Computed values

tetragonal Ta2AsPO10 (space group P-4m2, no. 115)
functional: PBEsol
remark: doubtful: the cell and its end members may not have kept one structure
formation energy referenced to the P4/nmm phases of TaPO5 and TaAsO5: 12.65 meV atom⁻¹